Q: What does r²SCAN + transition-state theory with r²SCAN vibrations give for HfSi (No. 62) (0.2 at.% excess Hf) (remark: this method missed its lab check on diffusion in compounds; a lower path may exist)?
A: The Arrhenius activation energy at 300 °C of the net-transport (not tracer) diffusivity of Si (along b) is 1.17 eV, the log10 of the net-transport (not tracer) diffusivity of Si in cm²/s at 100 °C (along b) is -19.4, the log10 of the net-transport (not tracer) diffusivity of Si in cm²/s at 300 °C (along b) is -13.8, the log10 of the net-transport (not tracer) diffusivity of Si in cm²/s at 400 °C (along b) is -12.3, the prefactor of the net-transport (not tracer) diffusivity of Si (along b) is 0.0003 cm²/s and the activation volume of the net-transport (not tracer) diffusivity of Si (along b) is 0.42 atomic volumes.

Task: estimate the r²SCAN + transition-state theory with r²SCAN vibrations result for ScSi (No. 63) (0.2 at.% excess Si) (remark: this method missed its lab check on diffusion in compounds; a lower path may exist).
Answer: Arrhenius activation energy at 300 °C of the net-transport (not tracer) diffusivity of Si (along c) 2.13 eV, log10 of the net-transport (not tracer) diffusivity of Si in cm²/s at 100 °C (along c) -34.9, log10 of the net-transport (not tracer) diffusivity of Si in cm²/s at 300 °C (along c) -24.8, log10 of the net-transport (not tracer) diffusivity of Si in cm²/s at 400 °C (along c) -22.0, prefactor of the net-transport (not tracer) diffusivity of Si (along c) 8e-07 cm²/s and activation volume of the net-transport (not tracer) diffusivity of Si (along c) 1.29 atomic volumes

Task: estimate the PBEsol + transition-state theory with r²SCAN vibrations result for TiSi (Pnma) (stoichiometric crystal) (remark: the same calculation in r2SCAN missed its lab check on diffusion in compounds; leaves out a mechanism that could be faster; a lower path may exist).
Answer: Arrhenius activation energy at 300 °C of the net-transport (not tracer) diffusivity of Si (along b) 3.06 eV, log10 of the net-transport (not tracer) diffusivity of Si in cm²/s at 100 °C (along b) -42.7, log10 of the net-transport (not tracer) diffusivity of Si in cm²/s at 300 °C (along b) -28.3 and log10 of the net-transport (not tracer) diffusivity of Si in cm²/s at 400 °C (along b) -24.3

Task: estimate the r²SCAN + transition-state theory with r²SCAN vibrations result for OsSi (No. 221) (0.2 at.% excess Si) (remark: this method missed its lab check on diffusion in compounds; uses lower magnetic states in which it wasn't relaxed; a lower path may exist).
Answer: Arrhenius activation energy at 300 °C of the net-transport (not tracer) diffusivity of Si 3.81 eV, log10 of the net-transport (not tracer) diffusivity of Si in cm²/s at 100 °C -49.8, log10 of the net-transport (not tracer) diffusivity of Si in cm²/s at 300 °C -31.9, log10 of the net-transport (not tracer) diffusivity of Si in cm²/s at 400 °C -26.9, prefactor of the net-transport (not tracer) diffusivity of Si 40 cm²/s and activation volume of the net-transport (not tracer) diffusivity of Si 1.72 atomic volumes

Q: What does PBEsol + transition-state theory with r²SCAN vibrations give for Ti5Si3 (P63/mcm) (stoichiometric crystal) (remark: the same calculation in r2SCAN missed its lab check on diffusion in compounds; a lower path may exist)?
A: The Arrhenius activation energy at 300 °C of the net-transport (not tracer) diffusivity of Si (along c) is 3.95 eV, the log10 of the net-transport (not tracer) diffusivity of Si in cm²/s at 100 °C (along c) is -52.8, the log10 of the net-transport (not tracer) diffusivity of Si in cm²/s at 300 °C (along c) is -34.2 and the log10 of the net-transport (not tracer) diffusivity of Si in cm²/s at 400 °C (along c) is -29.0.

Task: estimate the PBEsol + transition-state theory with r²SCAN vibrations result for RhSi (No. 198) (stoichiometric crystal) (remark: the same calculation in r2SCAN missed its lab check on diffusion in compounds; a lower path may exist).
Answer: Arrhenius activation energy at 300 °C of the net-transport (not tracer) diffusivity of Si 2.13 eV, log10 of the net-transport (not tracer) diffusivity of Si in cm²/s at 100 °C -29.6, log10 of the net-transport (not tracer) diffusivity of Si in cm²/s at 300 °C -19.6 and log10 of the net-transport (not tracer) diffusivity of Si in cm²/s at 400 °C -16.8

Task: estimate the RPBE + transition-state theory with r²SCAN vibrations result for ZrSi (No. 63) (stoichiometric crystal) (remark: the same calculation in r2SCAN missed its lab check on diffusion in compounds; a lower path may exist).
Answer: Arrhenius activation energy at 300 °C of the net-transport (not tracer) diffusivity of Si (along b) 6.35 eV, log10 of the net-transport (not tracer) diffusivity of Si in cm²/s at 100 °C (along b) -84.7, log10 of the net-transport (not tracer) diffusivity of Si in cm²/s at 300 °C (along b) -54.8 and log10 of the net-transport (not tracer) diffusivity of Si in cm²/s at 400 °C (along b) -46.5

Q: What does r²SCAN + transition-state theory with r²SCAN vibrations give for Ni<sub>2</sub>Si (No. 62) (stoichiometric crystal) (remark: this method missed its lab check on diffusion in compounds; a lower path may exist)?
A: The Arrhenius activation energy at 300 °C of the net-transport (not tracer) diffusivity of Si (along c) is 2.83 eV, the log10 of the net-transport (not tracer) diffusivity of Si in cm²/s at 100 °C (along c) is -40.4, the log10 of the net-transport (not tracer) diffusivity of Si in cm²/s at 300 °C (along c) is -27.0, the log10 of the net-transport (not tracer) diffusivity of Si in cm²/s at 400 °C (along c) is -23.3, the prefactor of the net-transport (not tracer) diffusivity of Si (along c) is 0.006 cm²/s and the activation volume of the net-transport (not tracer) diffusivity of Si (along c) is 1.31 atomic volumes.

Q: What does r²SCAN + transition-state theory with r²SCAN vibrations give for Zr<sub>2</sub>Si (No. 140) (stoichiometric crystal) (remark: this method missed its lab check on diffusion in compounds; a lower path may exist)?
A: The Arrhenius activation energy at 300 °C of the net-transport (not tracer) diffusivity of Si (in the basal plane) is 5.33 eV, the log10 of the net-transport (not tracer) diffusivity of Si in cm²/s at 100 °C (in the basal plane) is -71.5, the log10 of the net-transport (not tracer) diffusivity of Si in cm²/s at 300 °C (in the basal plane) is -46.4, the log10 of the net-transport (not tracer) diffusivity of Si in cm²/s at 400 °C (in the basal plane) is -39.4, the prefactor of the net-transport (not tracer) diffusivity of Si (in the basal plane) is 3 cm²/s and the activation volume of the net-transport (not tracer) diffusivity of Si (in the basal plane) is 0.52 atomic volumes.

Task: estimate the RPBE + transition-state theory with r²SCAN vibrations result for W<sub>5</sub>Si<sub>3</sub> (No. 140) (0.2 at.% excess Si) (remark: the same calculation in r2SCAN missed its lab check on diffusion in compounds; leaves out a mechanism that could be faster; a lower path may exist).
Answer: Arrhenius activation energy at 300 °C of the net-transport (not tracer) diffusivity of Si (in the basal plane) 4.73 eV, log10 of the net-transport (not tracer) diffusivity of Si in cm²/s at 100 °C (in the basal plane) -66.2, log10 of the net-transport (not tracer) diffusivity of Si in cm²/s at 300 °C (in the basal plane) -43.9 and log10 of the net-transport (not tracer) diffusivity of Si in cm²/s at 400 °C (in the basal plane) -37.8

Q: What does PBEsol + transition-state theory with r²SCAN vibrations give for Mo5Si3 (I4/mcm) (0.2 at.% excess Mo) (remark: the same calculation in r2SCAN missed its lab check on diffusion in compounds; a lower path may exist)?
A: The Arrhenius activation energy at 300 °C of the net-transport (not tracer) diffusivity of Si (in the basal plane) is 4.91 eV, the log10 of the net-transport (not tracer) diffusivity of Si in cm²/s at 100 °C (in the basal plane) is -69.0, the log10 of the net-transport (not tracer) diffusivity of Si in cm²/s at 300 °C (in the basal plane) is -46.0 and the log10 of the net-transport (not tracer) diffusivity of Si in cm²/s at 400 °C (in the basal plane) is -39.5.

Task: estimate the RPBE + transition-state theory with r²SCAN vibrations result for LaSi<sub>2</sub> (No. 141) (stoichiometric crystal) (remark: the same calculation in r2SCAN missed its lab check on diffusion in compounds; leaves out a mechanism that could be faster; a lower path may exist).
Answer: Arrhenius activation energy at 300 °C of the net-transport (not tracer) diffusivity of Si (along c) 1.19 eV, log10 of the net-transport (not tracer) diffusivity of Si in cm²/s at 100 °C (along c) -17.9, log10 of the net-transport (not tracer) diffusivity of Si in cm²/s at 300 °C (along c) -12.2 and log10 of the net-transport (not tracer) diffusivity of Si in cm²/s at 400 °C (along c) -10.7

Task: estimate the r²SCAN + transition-state theory with r²SCAN vibrations result for LuSi (No. 63) (stoichiometric crystal) (remark: this method missed its lab check on diffusion in compounds; a lower path may exist).
Answer: Arrhenius activation energy at 300 °C of the net-transport (not tracer) diffusivity of Si (along b) 4.90 eV, log10 of the net-transport (not tracer) diffusivity of Si in cm²/s at 100 °C (along b) -65.5, log10 of the net-transport (not tracer) diffusivity of Si in cm²/s at 300 °C (along b) -42.4, log10 of the net-transport (not tracer) diffusivity of Si in cm²/s at 400 °C (along b) -36.0, prefactor of the net-transport (not tracer) diffusivity of Si (along b) 5 cm²/s and activation volume of the net-transport (not tracer) diffusivity of Si (along b) 0.42 atomic volumes

Task: estimate the r²SCAN + transition-state theory with r²SCAN vibrations result for NiSi (No. 62) (0.2 at.% excess Si) (remark: this method missed its lab check on diffusion in compounds; a lower path may exist).
Answer: Arrhenius activation energy at 300 °C of the net-transport (not tracer) diffusivity of Si (along a) 2.22 eV, log10 of the net-transport (not tracer) diffusivity of Si in cm²/s at 100 °C (along a) -35.0, log10 of the net-transport (not tracer) diffusivity of Si in cm²/s at 300 °C (along a) -24.4, log10 of the net-transport (not tracer) diffusivity of Si in cm²/s at 400 °C (along a) -21.5, prefactor of the net-transport (not tracer) diffusivity of Si (along a) 2e-05 cm²/s and activation volume of the net-transport (not tracer) diffusivity of Si (along a) 0.41 atomic volumes

Task: estimate the r²SCAN + transition-state theory with r²SCAN vibrations result for Rh2Si (Pnma) (0.2 at.% excess Si) (remark: this method missed its lab check on diffusion in compounds; a lower path may exist).
Answer: Arrhenius activation energy at 300 °C of the net-transport (not tracer) diffusivity of Si (along b) 1.25 eV, log10 of the net-transport (not tracer) diffusivity of Si in cm²/s at 100 °C (along b) -23.5, log10 of the net-transport (not tracer) diffusivity of Si in cm²/s at 300 °C (along b) -17.6, log10 of the net-transport (not tracer) diffusivity of Si in cm²/s at 400 °C (along b) -16.0, prefactor of the net-transport (not tracer) diffusivity of Si (along b) 3e-07 cm²/s and activation volume of the net-transport (not tracer) diffusivity of Si (along b) 0.80 atomic volumes

Task: estimate the r²SCAN + transition-state theory with r²SCAN vibrations result for TiSi<sub>2</sub> (No. 70) (stoichiometric crystal, with a the shortest axis and c the longest) (remark: this method missed its lab check on diffusion in compounds; leaves out a mechanism that could be faster; a lower path may exist).
Answer: Arrhenius activation energy at 300 °C of the net-transport (not tracer) diffusivity of Si (along a) 2.38 eV, log10 of the net-transport (not tracer) diffusivity of Si in cm²/s at 100 °C (along a) -33.3, log10 of the net-transport (not tracer) diffusivity of Si in cm²/s at 300 °C (along a) -22.2, log10 of the net-transport (not tracer) diffusivity of Si in cm²/s at 400 °C (along a) -19.0, prefactor of the net-transport (not tracer) diffusivity of Si (along a) 0.06 cm²/s and activation volume of the net-transport (not tracer) diffusivity of Si (along a) 0.38 atomic volumes

Task: estimate the RPBE + transition-state theory with r²SCAN vibrations result for Ni3Si (Pm-3m) (stoichiometric crystal) (remark: the same calculation in r2SCAN missed its lab check on diffusion in compounds; uses lower magnetic states in which it wasn't relaxed).
Answer: Arrhenius activation energy at 300 °C of the net-transport (not tracer) diffusivity of Si 3.19 eV, log10 of the net-transport (not tracer) diffusivity of Si in cm²/s at 100 °C -42.7, log10 of the net-transport (not tracer) diffusivity of Si in cm²/s at 300 °C -27.6 and log10 of the net-transport (not tracer) diffusivity of Si in cm²/s at 400 °C -23.4

Q: What does r²SCAN + transition-state theory with r²SCAN vibrations give for PdSi (No. 62) (0.2 at.% excess Pd) (remark: this method missed its lab check on diffusion in compounds; a lower path may exist)?
A: The Arrhenius activation energy at 300 °C of the net-transport (not tracer) diffusivity of Si (along c) is 1.11 eV, the log10 of the net-transport (not tracer) diffusivity of Si in cm²/s at 100 °C (along c) is -18.2, the log10 of the net-transport (not tracer) diffusivity of Si in cm²/s at 300 °C (along c) is -13.0, the log10 of the net-transport (not tracer) diffusivity of Si in cm²/s at 400 °C (along c) is -11.5, the prefactor of the net-transport (not tracer) diffusivity of Si (along c) is 0.0006 cm²/s and the activation volume of the net-transport (not tracer) diffusivity of Si (along c) is 0.39 atomic volumes.

Task: estimate the PBEsol + transition-state theory with r²SCAN vibrations result for YSi (No. 63) (0.2 at.% excess Si) (remark: the same calculation in r2SCAN missed its lab check on diffusion in compounds; a lower path may exist).
Answer: Arrhenius activation energy at 300 °C of the net-transport (not tracer) diffusivity of Si (along a) 2.38 eV, log10 of the net-transport (not tracer) diffusivity of Si in cm²/s at 100 °C (along a) -37.8, log10 of the net-transport (not tracer) diffusivity of Si in cm²/s at 300 °C (along a) -26.8 and log10 of the net-transport (not tracer) diffusivity of Si in cm²/s at 400 °C (along a) -23.6

Q: What does PBEsol + transition-state theory with r²SCAN vibrations give for IrSi (Pnma) (0.2 at.% excess Ir) (remark: the same calculation in r2SCAN missed its lab check on diffusion in compounds; the perfect crystal would probably distort at 0 K; a lower path may exist; the crystal distorts easily, so it may depend on the cell; may not be converged with the cell's size)?
A: The Arrhenius activation energy at 300 °C of the net-transport (not tracer) diffusivity of Si (along c) is 2.25 eV, the log10 of the net-transport (not tracer) diffusivity of Si in cm²/s at 100 °C (along c) is -35.8, the log10 of the net-transport (not tracer) diffusivity of Si in cm²/s at 300 °C (along c) is -25.1 and the log10 of the net-transport (not tracer) diffusivity of Si in cm²/s at 400 °C (along c) is -22.2.

Q: What does RPBE + transition-state theory with r²SCAN vibrations give for TaSi2 (P6222) (stoichiometric crystal) (remark: the same calculation in r2SCAN missed its lab check on diffusion in compounds; a lower path may exist)?
A: The Arrhenius activation energy at 300 °C of the net-transport (not tracer) diffusivity of Si (along c) is 2.58 eV, the log10 of the net-transport (not tracer) diffusivity of Si in cm²/s at 100 °C (along c) is -36.3, the log10 of the net-transport (not tracer) diffusivity of Si in cm²/s at 300 °C (along c) is -24.2 and the log10 of the net-transport (not tracer) diffusivity of Si in cm²/s at 400 °C (along c) is -20.8.

Q: What does PBEsol + transition-state theory with r²SCAN vibrations give for Hf<sub>2</sub>Si (No. 140) (0.2 at.% excess Hf) (remark: the same calculation in r2SCAN missed its lab check on diffusion in compounds; a lower path may exist)?
A: The Arrhenius activation energy at 300 °C of the net-transport (not tracer) diffusivity of Si (along c) is 2.12 eV, the log10 of the net-transport (not tracer) diffusivity of Si in cm²/s at 100 °C (along c) is -31.2, the log10 of the net-transport (not tracer) diffusivity of Si in cm²/s at 300 °C (along c) is -21.2 and the log10 of the net-transport (not tracer) diffusivity of Si in cm²/s at 400 °C (along c) is -18.5.

Task: estimate the RPBE + transition-state theory with r²SCAN vibrations result for Mo3Si (Pm-3n) (0.2 at.% excess Si) (remark: the same calculation in r2SCAN missed its lab check on diffusion in compounds; a lower path may exist).
Answer: Arrhenius activation energy at 300 °C of the net-transport (not tracer) diffusivity of Si 2.74 eV, log10 of the net-transport (not tracer) diffusivity of Si in cm²/s at 100 °C -42.0, log10 of the net-transport (not tracer) diffusivity of Si in cm²/s at 300 °C -29.0 and log10 of the net-transport (not tracer) diffusivity of Si in cm²/s at 400 °C -25.5

Task: estimate the PBEsol + transition-state theory with r²SCAN vibrations result for Pt<sub>2</sub>Si (No. 139) (stoichiometric crystal) (remark: the same calculation in r2SCAN missed its lab check on diffusion in compounds; a lower path may exist).
Answer: Arrhenius activation energy at 300 °C of the net-transport (not tracer) diffusivity of Si (along c) 3.85 eV, log10 of the net-transport (not tracer) diffusivity of Si in cm²/s at 100 °C (along c) -52.5, log10 of the net-transport (not tracer) diffusivity of Si in cm²/s at 300 °C (along c) -34.4 and log10 of the net-transport (not tracer) diffusivity of Si in cm²/s at 400 °C (along c) -29.4

Q: What does RPBE + transition-state theory with r²SCAN vibrations give for NbSi2 (P6222) (stoichiometric crystal) (remark: the same calculation in r2SCAN missed its lab check on diffusion in compounds; a lower path may exist)?
A: The Arrhenius activation energy at 300 °C of the net-transport (not tracer) diffusivity of Si (in the basal plane) is 2.68 eV, the log10 of the net-transport (not tracer) diffusivity of Si in cm²/s at 100 °C (in the basal plane) is -37.8, the log10 of the net-transport (not tracer) diffusivity of Si in cm²/s at 300 °C (in the basal plane) is -25.1 and the log10 of the net-transport (not tracer) diffusivity of Si in cm²/s at 400 °C (in the basal plane) is -21.6.